According to r²SCAN, RhO2 [P4_2/mnm] has a width of the hyperbolic range of photon energy of 0.00 eV, a chroma C* of 14, a lightness L* of 58, a redness a* of 0.00, a yellowness b* of -14 and a least plasma energy over polarisations of 2.93 eV.

According to r²SCAN, Sr2RhCd [Fm-3m] has a width of the hyperbolic range of photon energy of 0.00 eV, a chroma C* of 6, a lightness L* of 80, a redness a* of 4, a yellowness b* of 5 and a least plasma energy over polarisations of 4.92 eV.

At the r2SCAN+rVV10 level, Cu2Ge3As2Te2 [Imm2] shows a width of the hyperbolic range of photon energy of 0.01 eV, a chroma C* of 2, a lightness L* of 68, a redness a* of -1, a yellowness b* of -2 and a least plasma energy over polarisations of 0.59 eV.

At the r²SCAN level, HfSF [P213] shows a width of the hyperbolic range of photon energy of 0.00 eV, a chroma C* of 3, a lightness L* of 44, a redness a* of 3, a yellowness b* of 1 and a share of sunlight that a flat surface absorbs of 69 %.